Calculated properties

AlBN2 (11-20) surface (P3m1, No. 156), film 4.3 angstroms in thickness / GGA-PBEsol / ionization potential 4.97 eV
SnSb2Te4, neutral Te vacancy (6-fold site) in a sheet, 28-atom cell / GGA-PBEsol (remark: doubtful) / ionization potential 4.41 eV